When substitutional W on the Zr site (W_Zr) in ZrSiO4 (zirconium silicate) (I4_1/amd, #141) is calculated with r2SCAN (remark: the spin is unsure), the local moment on the W atom (charge -1, in its PAW sphere) is 0.96 μB.